DFT-HSE06 predicts that the N-Ti pair (NO–TiMg) in B1 magnesia (charge +2, spin 1/2, about C2v symmetry, nucleus: Ti with 5 O at 1.98 to 2.01 Å and 1 N at 2.00 Å, part of the defect, 2.0 Å from the atom with the most spin) (remark: transition-metal guests' couplings missed their lab check) has a smallest-magnitude principal value of the ⁴⁷Ti hyperfine tensor of 4.54 MHz, a principal value of A(⁴⁷Ti) with the second-largest magnitude of 5.08 MHz, a largest-magnitude principal value of the ⁴⁷Ti hyperfine tensor of 5.16 MHz and a core-polarization contribution to the ⁴⁷Ti isotropic hyperfine coupling of -1.42 MHz.

DFT-HSE06 predicts that W at the Ti position (WTi) in tetragonal strontium titanium oxide (I4/mcm) (charge +1, spin 1/2, about C1 symmetry, nucleus: Ti with 6 O at 1.88 to 2.03 Å, 3.95 Å from the atom with the most spin) (remark: hardly checked against measurements for such a metal; much of the isotropic part may be the PAW potential's error; some of the distortion may be the host's own; the orbital term is left out, and may be large) has a smallest-magnitude principal value of the ⁴⁷Ti hyperfine tensor of 2.09 MHz, a principal value of A(⁴⁷Ti) with the second-largest magnitude of 2.37 MHz, a largest-magnitude principal value of the ⁴⁷Ti hyperfine tensor of 5.32 MHz and a core-polarization contribution to the ⁴⁷Ti isotropic hyperfine coupling of 3.74 MHz.